Simulation summary

Q: What does r2SCAN+rVV10 give for AgIn2AsTe2 [No. 119]?
A: The density is 5.85 g/cm³, the signed distance to the hull of all other phases (positive above) is 12 meV per atom and the cohesive energy is 3.08 eV atom⁻¹.

Q: What does optB86b-vdW give for CaPb2O2Br2 [No. 62]?
A: The density is 6.17 g/cm³ and the signed distance to the hull of all other phases (positive above) is 8 meV per atom.

Task: estimate the harmonic phonons (r2SCAN+U, with PBEsol+U's Born charges) result for CaV(PO4)2 [No. 12].
Answer: softest zone-centre optic mode frequency (r²SCAN+U, negative when imaginary) 20 cm⁻¹, highest zone-centre mode frequency from r²SCAN+U, neglecting LO–TO splitting 1199 cm⁻¹, lowest phonon frequency at cell-doubling wave vectors (r2SCAN+U, negative if imaginary) -63 cm⁻¹, frequency of the most unstable phonon mode from r²SCAN+U (negative, or 0 if all modes are stable) -63 cm⁻¹ and maximum phonon frequency (r2SCAN+U) 1208 cm⁻¹

Task: estimate the r2SCAN result for Lu2Se [P63/mmc].
Answer: maximum local magnetic moment 0.20 Bohr magnetons, saturation magnetization 0.19 T, magnitude of the spin polarization at the Fermi level 53 % and magnetic energy difference ΔE = E_other − EFM (lowest-energy other order) 6 meV per magnetic atom

Q: What does r2SCAN+rVV10 give for PaAu2 [No. 191] (no spin)?
A: The ΔHf is -0.53 eV atom⁻¹.

Q: What does r2SCAN give for Sc7W12ReO48 [No. 1]?
A: The incompressibility is 38 GPa.

Q: What does r2SCAN+rVV10 give for Ga4Se3 [No. 58]?
A: The density is 5.41 g/cm³, the signed distance to the hull of all other phases (positive above) is 99 meV per atom and the cohesive energy is 3.37 eV atom⁻¹.

Task: estimate the r2SCAN+U result for YMn2O5 [Pbam].
Answer: mean atomic volume 11.0 Å3/atom

Task: estimate the r2SCAN result for the (100) AcSnO surface [No. 129] (remark: perhaps lowered by a distortion).
Answer: surface energy γ 0.63 J m⁻²

Q: What does the study of adsorption in HSE06+D4 (starting from r2SCAN's structures) give for the (0001) surface of AlB2-type TaB2 [P6/mmm]?
A: The HSE06+D4 adsorption energy of hydrogen is -1.208 eV.

Task: estimate the PBEsol result for LN-type ZnSnO3.
Answer: mean atomic volume 11.3 Å3/atom

Q: What does r2SCAN+rVV10 give for the (105) AgMgGaTe3 surface [No. 122] (remark: perhaps lowered by a distortion)?
A: The surface energy γ is 0.45 J m⁻².

Q: What does the study of doping limits (r2SCAN+rVV10, against HSE06's band edges) give for ordered Hg0.8Cd0.2S [No. 156]?
A: The n-type pinning energy below the CBM is -0.77 eV, the Fermi-level limit for hole doping, measured upward from the top of the valence band is 0.09 eV and the lesser of the p-type doping limit above EV and the n-type doping limit below EC is -0.77 eV.

Task: estimate the HSE06 result for Cu4GeP8 [No. 88].
Answer: calculated VBM–CBM gap 1.85 eV

Task: estimate the r2SCAN result for Ba2ScIrO6 [No. 225].
Answer: ΔHf -2.65 eV atom⁻¹

Task: estimate the r2SCAN result for CaAgZn [No. 12].
Answer: density 5.42 g/cm³, signed distance to the hull of all other phases (positive above) 2 meV per atom, cohesive energy 2.44 eV atom⁻¹ and electronic density of states at the Fermi level N(EF) 0.55 per eV per atom

Q: What does r2SCAN give for the (20-1) PdAuO2 surface [No. 12]?
A: The surface energy γ is 0.63 J m⁻².

Q: What does r2SCAN+rVV10 give for Mg9Si5 [P63/m]?
A: The ΔHf is -0.13 eV atom⁻¹.

Q: What does HSE06+D3 give for Au3Ga(NO2)4(NO3)16 [No. 2]?
A: The ΔHf is -0.20 eV atom⁻¹.

Task: estimate the r2SCAN+D4 result for Au3F8 [P21/c].
Answer: E_exfol 21.1 meV/Å^2 and exfoliation energy E_exf (dispersion term omitted) 12.95 meV/Å^2

Task: estimate the r2SCAN result for La5C2Cl9 [No. 2].
Answer: elongation of the Wulff polyhedron 1.15, flatness of the minimum-surface-energy crystal shape 1.25, percentage of total facet area from the dominant form in the equilibrium morphology 27 %, ⟨γ⟩_Wulff 0.362 J m⁻² and formation energy ΔEf for a 5 nm crystallite -2.220 eV atom⁻¹

Q: What does PBEsol give for cubic Laves phase HfNi2?
A: The magnetic moment is 0.00 Bohr magnetons per atom.

Task: estimate the r2SCAN result for YPd3Ga2 [No. 194].
Answer: magnetic moment 0.00 Bohr magnetons per atom

Q: What does RPBE give for the (21-31) Pr2Mn3Cu9As7 surface [No. 174]?
A: The adsorption energy of atomic hydrogen at the GGA-RPBE level is -0.40 eV, the adsorption energy of atomic sulfur at the GGA-RPBE level is -1.58 eV and the RPBE adsorption energy difference E_ads(H) − E_ads(S) is 1.18 eV.